[PBEsol] S5Sb2 (space group No. 15): lowest zone-center optical phonon frequency (negative if imaginary) = 35.19 cm^-1
[SevenNet-0 (machine-learned potential)] Hf2Si6W (space group No. 21): enthalpy of formation = -0.49 eV atom⁻¹
[HSE06] CMo2 (space group No. 164) (remark: without LO-TO splitting): top zone-centre optical mode = 631 cm^-1
[PET-MAD-S 1.6 (machine-learned potential)] BaMgF2 (space group R-3m): elastic stiffness c44 = 26.34 GPa, Poisson's ratio (Voigt–Reuss–Hill average) = 0.342, polycrystalline longitudinal sound velocity = 4.544 km s⁻¹, transverse sound velocity v_t of the polycrystalline aggregate = 2.227 km s⁻¹, Debye temperature Θ_D from the average sound velocity = 259.2 K
[rVV10] Co3MoTi4 (space group No. 123): electronic DOS in a window of about ±0.2 eV centered on the Fermi energy = 1.018 states/eV per atom
[HSE06] TaRhCo (space group P63/mmc) (remark: without LO-TO splitting): top zone-centre optical mode = 250 cm^-1
[LDA] Se6Sn2Ti (space group No. 12), (001) biaxial strain, ε = -3% (remark: without LO-TO splitting): top zone-centre optical mode = 280 cm^-1
[PBEsol+SOC] RbOsF6 (space group R-3m): total magnetic moment per atom = 0.35 Bohr magnetons per atom